Simulation summary

Compound	Symmetry	System	Functional	Remark	Result
intermetallic Ta₂WCo₅	No. 47	-	r2SCAN meta-GGA	-	formation enthalpy 0.03 eV atom⁻¹
C2H6Hg	P21/c	+2.25% shear strain between [001] and [010]	HLE17	-	me* 1.51 m0
V3WCN2	Imm2	+2.4% biaxial strain in the (010) plane	GFN1-xTB (tight binding)	-	V/N 9.3 Å³ per atom
Pb₇Se₃Te₄	No. 166	under uniaxial strain of -1.6% in the [0001] direction	GFN1-xTB (tight binding)	-	energy difference ΔE with respect to the unstrained lattice 1.010 meV/atom; uniaxial stress (tension positive) -0.711 GPa
barium titanium hafnium oxide (BaTi₂HfO₆)	No. 123	-	SevenNet-0 (machine-learned potential)	without LO-TO splitting	maximum zone-center phonon frequency (no LO-TO splitting) 799 1/cm
Cu₂HgZrS₂Te₂	No. 5	uniaxially strained by -2.25% along [001], zero transverse strain	HSE06 hybrid DFT	-	average nearest-neighbour interatomic distance 2.437 Å; shortest S–neighbor distance in the first coordination shell 2.307 Å; maximum first-shell bond length around sulfur 2.619 Å
Sr2HfNbS6	P4/mmm	-	r²SCAN+rVV10	-	computed energy band gap 0.00 eV
ruthenium cadmium phosphide (Ru₆Cd₅P)	No. 71	-	r2SCAN meta-GGA	-	magnetization M 0.37 Bohr magnetons per atom